rMS-RPBEl gives Ba2GaAsP (Pmmn, No. 59) a computed electronic band gap of 0.0 eV.
PET-OMAD-S (machine-learned potential) gives Cd2ZnSeTe2(100) surface (Cmc21, No. 36) (t_film = 13.2 Å) a surface energy of 0.3 J/m2.